{"compound": "SnGe₂SiO₈", "space_group": "#12", "system": "neutral oxygen vacancy (next to 2 Ge and 1 Sn), 36-site supercell", "method": "HSE06@PBE", "calculated widest band gap in the vicinity of the Fermi level [eV]": 3.713, "calculated energy gap between occupied and unoccupied states [eV]": 3.713}
{"compound": "Cd3SeTe2", "space_group": "P3m1", "system": "neutral Se vacancy, 24-atom cell", "method": "PBE", "calculated widest band gap in the vicinity of the Fermi level [eV]": 0.863, "calculated energy gap between occupied and unoccupied states [eV]": 0.863}